First-principles data

Y<sub>3</sub>FeInS<sub>7</sub> [P6<sub>3</sub>, #173] | PET-OMat-S (machine-learned potential) | Voigt–Reuss–Hill shear modulus: 29.82 GPa | Young's modulus E in the Hill approximation: 77.29 GPa | C<sub>11</sub>: 101.8 GPa | C<sub>12</sub>: 39.91 GPa | C<sub>13</sub>: 42.95 GPa | C<sub>33</sub>: 113.8 GPa
MnPtNi<sub>4</sub> [Cmmm, #65] | r²SCAN | density of states N(E) averaged over approximately E<sub>F</sub> ± 0.2 eV: 0.714 states/eV per atom | spin polarization near E<sub>F</sub>: -50.17 % | maximum local spin moment: 3.794 μB
CdS [R3m], +1.5% uniaxial strain along [1-100] | HSE | calculated band gap E<sub>g</sub>: 2.16 eV; vs measured: unstrained CdS (wurtzite, P63mc): band gap = 2.42 eV (at Γ)
Co<sub>4</sub>InNi [P-6m2, #187] | vdW-DF | calculated band gap E<sub>g</sub>: 0.00 eV